Simulation summary

At the r²SCAN level, S substituting for Se in CdSe in Fm-3m (1 in 27) shows a unit-cell edge length a of 5.678 Å, a mean dopant-site bond length (CN = 6) of 2.778 Å and a ΔV_atom/V_atom of -0.413 %.
At the r2SCAN+D3(BJ) level, a 2D form of Hf3Zr2S2Se8 in Cm (2-layer stack) shows a conduction band minimum below the vacuum level of 5.11 eV.
According to GGA-PBEsol, Ba4Mg4Ag4Al3Ga in R3m has a DOS near EF (about ±0.4 eV) of 0.655 states/eV per atom and a ΔH_mix relative to BaMgAgGa (R3m) and BaMgAgAl (R3m) of 0.133 meV/atom.
At the mBEEF level, the (11-20) surface of BaHfAs2 in R-3m (6.0 Å thick film) shows a workfunction of 3.44 eV.
At the HISS level, the (101) surface of CaLa2Pd2 in P4/mbm (12.7 Å thick film) (remark: doubtful: it includes the strain energy of another functional's geometry) shows a γ_surf of 0.95 J/m^2.
According to HISS, the (010) surface of NiPS in P2_1/c (10.9 Å thick film) (remark: doubtful) has a calculated minimum direct energy gap of 0.394 eV.
According to rVV10, the point defect As_Ge (next to 2 Ir and 2 Ni) in La2Ni3IrGe4 in Cmm2 (1-in-12 replacement) (remark: doubtful: it includes the strain energy of another functional's geometry) has a substitution energy E_sub of -0.12 eV.
According to GGA-PBEsol, the point defect Al_Co (site 2 of 2) in Co2B2O5 in P-1 (1-in-8 replacement) has a calculated HOMO-LUMO energy gap ΔEHL of 0.000 eV.
At the HSE level, TiIrO4 in Pmn2_1 shows a calculated E_gap of 0.00 eV.
At the rMS-RPBEl level, the point defect As_Te (next to 2 Sb and 1 Sc) in ScSbSe2Te in P1 (1-in-6 replacement) shows a calculated maximum gap around the Fermi energy of 0.576 eV and a calculated HOMO-LUMO energy gap ΔEHL of 0.000 eV.
According to vdW-DF, the point defect Ca_Mg in Rb2MgMnF6 in Fm-3m (1-in-4 replacement) has a total magnetic moment per cell of 20 Bohr magnetons and a highest spin moment of any atom of 4.625 Bohr magnetons.
At the N12-SX level, the (11-20) surface of CuInS2 in R3m (9.7 Å thick film) shows a calculated minimum direct energy gap of 0.986 eV. Experimentally, bulk CuInS2 (chalcopyrite, I-42d) has a band gap of 1.5 eV.